Simulation summary

Task: estimate the hybrid DFT (HSE06) result for near-interface oxygen vacancy in a-SiO2/a-InGaZnO4, structural model 2 (layer: amorphous SiO2, distance from interface 2: 0.5 Å, bonded atoms: 1 Si + 2 Zn) (remark: one site in one model; one charge is only metastable; includes a wider rearrangement of the stack; not converged with the cell's size; this method missed its lab check).
Answer: transition level above valence band of amorphous InGaZnO4 (+2/+1) 3.11 eV, transition level below conduction band of amorphous InGaZnO4 (+2/+1) -0.49 eV, transition level above valence band of amorphous SiO2 (+2/+1) 3.87 eV and transition level below conduction band of amorphous SiO2 (+2/+1) 3.61 eV

Q: What does TASK give for an O vacancy near the interface of amorphous Al2O3 on amorphous InGaZnO4 (2.4 Å into the amorphous InGaZnO4 from interface 1) (remark: one site in one model; the glass itself may hold the carrier; a nearby site is lower; a lower state of another sort isn't counted; a lower structure may be missing; the same calculation in HSE06 missed its lab check)?
A: The transition level above valence band of amorphous InGaZnO4 (+2/0) is 1.87 eV.